DFT results

## MgHfO3 (space group R3c)
r²SCAN results
static ε_r: 16.2

## stannite-type CuZn2InS4
r²SCAN results
static ε_r: 9.6

## CsCr(SO4)2 (space group C2/m, monoclinic)
r2SCAN+U, with HSE06's ε∞ results
static ε_r: 5.9

## half-Heusler LiBeAs
r2SCANh results
static ε_r: 11.3

## CaHfBr6 (space group R-3, rhombohedral)
PBE0 results
static ε_r: 9.6

## Rh2O3 (space group R-3c)
PBE0 results
static ε_r: 11.2

## Bi4Te5S (space group Cm, monoclinic)
r2SCAN+D4 results
static ε_r: 84.8

## La3MoO6 (space group R-3, rhombohedral)
r2SCAN+U, with HSE06's ε∞ results
static ε_r: 15.0

## Ba3Hf2O7 (space group I4/mmm, tetragonal)
r²SCAN results
static ε_r: 30.0

## silicon monoselenide (space group Pnma, orthorhombic)
r2SCAN+D4 results
static ε_r: 21.3

## SrCu2O2 (space group I4_1/amd, tetragonal)
HSE results
static ε_r: 14.0

## chromium tantalate (space group I4_1md, tetragonal)
r2SCAN+rVV10, with HSE06's ε∞ results
static ε_r: 25.7
measured: CrTaO4 (P42/mnm): static permittivity = 9.7 (ceramic, at 4 GHz)

## pyrochlore cadmium pyroantimonate
HSE results
static ε_r: 13.8

## Sr6BiAl(BO3)6 (space group R-3, rhombohedral)
r²SCAN results
static ε_r: 12.0

## AgZn2BO4 (space group I-42m, tetragonal)
r2SCANh results
static ε_r: 9.7

## chalcopyrite lithium indium telluride
r2SCAN+rVV10 results
static ε_r: 9.0
measured: static permittivity = 7.9 (tetragonal)

## PbPr2Se4 (space group I-42d)
HSE results
static ε_r: 46.5

## CaCd3O4 (space group Cmmm, orthorhombic)
r2SCANh results
static ε_r: 15.8

## CuMg2GaS4 (space group I-42m, tetragonal)
B3LYP results
static ε_r: 7.6

## Pb7Zr3O20 (space group Cmmm)
r²SCAN results
static ε_r: 21.5

## Li2MnSnSe4 (space group Pc, monoclinic)
r2SCAN, with PBEsol+U's ε∞ results
static ε_r: 8.2